First-principles data

rev-vdW-DF2 run on adsorbed SiH3CH3 on the silicon-terminated (10-12) surface of TaSi2 already bearing 7.9 CH3O per square nanometer, cell cross-section 1.53 nm^2 (remark: the surface itself rearranges; the layer rearranges into a lower form than its reference; an adsorbed state may be short-lived; it may split as it lands; the layer has a lower arrangement that the search missed; the search may have missed a lower arrangement of the layer; may include a further rebuilding of the surface) finished: C-H bond length within the adsorbate = 1.10 Å, C-Si bond length within the adsorbate = 1.88 Å, longest Si-H bond length within the adsorbate = 1.50 Å
rev-vdW-DF2 run on adsorbed SiH3CH3 on the silicon-terminated (111) surface of NiSi2 already bearing 7.8 CO per square nanometer, cell cross-section 1.15 nm^2 (remark: an adsorbed state may be short-lived; the layer has a lower arrangement that the search missed; the layer is metastable) finished: C-H bond length within the adsorbate = 1.10 Å, C-Si bond length within the adsorbate = 1.88 Å, longest Si-H bond length within the adsorbate = 1.50 Å